Simulation summary

r²SCAN run on SnGeSi₄ (P3m1), P(Si) (next to 4 Si), 1 in 16 finished: a = 4.014 Å, c-axis lattice parameter = 9.751 Å, mean distance between the dopant and its 4 nearest neighbours = 2.395 Å, relative change in volume per atom = -0.535 %
r²SCAN run on Ge₂BiSb₃Te₈ (P1), Pb(Sb) (next to 3 Sb and 3 Te), 1 in 6 finished: calculated gap between the highest occupied and lowest unoccupied levels = 0.000 eV
r²SCAN run on Zn₂CdS₂Se(112̄0) surface (P3m1), 5.9 Å film finished: average nearest-neighbor distance = 2.347 Å, separation of the film's two opposite outermost atomic planes = 4.753 Å, shortest interatomic distance d_min = 2.258 Å
WC run on AlGaPN (I2₁2₁2₁) finished: calculated energy gap = 1.71 eV
PBEsol run on diaboleite (H₄Pb₂CuO₄Cl₂), Vac(Pb)⁰, 26-atom cell finished: avg. 1NN radial relaxation around the defect (+ outward, − inward) = 0.111 Å, maximum host-atom displacement Δr_max = 0.264 Å
TPSS run on SnPb₂S₃(010) surface (P2₁/m), 8.4 Å film (remark: doubtful: it includes the strain energy of another functional's geometry) finished: E_surf = 0.20 J/m²
revPBE run on L12 FePd₃(111) surface, 8.8 Å film finished: net magnetization = 1.05 Bohr magnetons per atom
r²SCAN run on NiCo₃Si₈ (Pm3̄m), Ni(Si)⁰, 24-atom cell, from the pure elements finished: ΔEf = 1.23 eV
PBEsol run on AlB2-type YB₂(112̄0) surface (P6/mmm), 8.2 Å film finished: E_surf = 2.29 J/m²
rev-vdW-DF2 run on ordered W₀.₅Mo₀.₅S₁.₅Se₀.₅ (Pm), Br(Se) (next to 2 Mo and 1 W), 1 in 4 (remark: doubtful: it includes the strain energy of another functional's geometry) finished: substitution energy E_sub = 0.99 eV
PBE+D3(BJ) run on MgSiO3 (C2/m), (100) surface, 5.2 Å film (remark: doubtful: it includes the strain energy of another functional's geometry) finished: E_surf = 1.30 J/m²
PBE run on cinnabar-type CdTe (P3₁21), Br(Te), 1 in 12 finished: a = 4.606 Å, c-axis lattice parameter = 10.60 Å, mean distance between the dopant and its 4 nearest neighbours = 3.070 Å, relative change in volume per atom = 1.047 %
LDA run on MoTiN₂(101̄0) surface (P3̄m1), 7.4 Å film finished: work function = 4.68 eV
r2SCAN+D3(BJ) run on TiHf₂S₆ (C2/m), free-standing 2D crystal, 1 layer finished: calculated energy gap = 0.90 eV
PBEsol run on TiWTe8 (P422), (110) surface, 9.1 Å film finished: work function = 4.01 eV
rev-vdW-DF2 run on orthorhombic GeSe, free-standing 2D crystal, 3 layers finished: cleaving energy = 0.50 J/m²
PBEsol run on ordered Ge₀.₇₅Si₀.₂₅ (Pmn2₁), B(Si), 1 in 8 finished: substitution energy E_sub = 0.70 eV
PET-OMat-S (machine-learned potential) run on NiGe (Pmmn), (010) surface, 6.7 Å film finished: E_surf = 1.12 J/m²
r²SCAN run on ordered HgTe₀.₇₅Se₀.₂₅ (P4̄3m), Sb(Te), 16.7% Sb finished: calculated gap between the highest occupied and lowest unoccupied levels = 0.000 eV
r2SCAN+rVV10 run on double perovskite WMgBa₂O₆, Sb(Mg), 1 in 4 (remark: doubtful: it includes the strain energy of another functional's geometry) finished: substitution energy E_sub = 7.19 eV
PBEsol run on ordered GaP₀.₂₅As₀.₅Sb₀.₂₅ (R3m) finished: a = 4.047 Å, c-axis lattice parameter = 39.67 Å
rev-vdW-DF2 run on PbO (Pmn2₁), free-standing 2D crystal, 1 layer finished: electron affinity χ = 2.54 eV
r²SCAN run on Zr3CN (R-3), neutral C-on-N antisite, 30-atom cell finished: avg. 1NN radial relaxation around the defect (+ outward, − inward) = 0.017 Å, maximum host-atom displacement Δr_max = 0.028 Å
EAM (force field) run on Au₄Pd(001) surface (C2/m), 6.0 Å film finished: E_surf = 1.15 J/m²